First-principles data

crystal  case  functional  remark  IR intensity per cell summed over both in-plane directions [km/mol]
(101)-oriented alpha-cristobalite SiO2 with 4.9 Q3 Si-OH surface sites per nm²  band of the Se-H stretch of SeH bonded to Hf (one mode per cell) at the reacting site after the step O-HfCl3* + H2Se → O-HfCl2(SeH)* + HCl (earlier: HfCl4 binds at O-H and loses Cl as HCl), cell area 1.6 nm²  PBEsol  not checked against measurements; the product may have lower forms; rough, from few k-points  1.2